When Hf(NEtMe)4 adsorbed on TiN(111), with a full layer of O in the places of the next N (molecular adsorption, coverage 0.68 nm⁻²) is calculated with vdW-DF2 (remark: an idealized termination; a bond of the surface opens), the shortest interfacial N-Ti bond, adsorbate N to substrate Ti is 2.11 Å.